Computed values

We ran optB88-vdW//rev-vdW-DF2 on the Langmuir–Hinshelwood step Zn(C2H5)2F* + RuOF3* → RuO(C2H5)F3* + Zn(C2H5)F* on Ru(0001) (remark: the same calculation in rev-vdW-DF2 missed its lab check; further bonds break past the saddle) and found that its energy barrier measured from the isolated adsorbed reactants is 0.66 eV.
We ran rev-vdW-DF2 on CH3NC* + O* -> CH2NC* + OH* on Mo (110) (remark: this method missed its lab check) and found that its energy barrier measured from the isolated adsorbed reactants is 1.74 eV.